First-principles data

Task: estimate the DFT-r2SCAN result for the LaNiAu₂(001) surface (space group Cmcm, orthorhombic) (11.2 Å thick layer).
Answer: specific surface energy 1.22 J m⁻²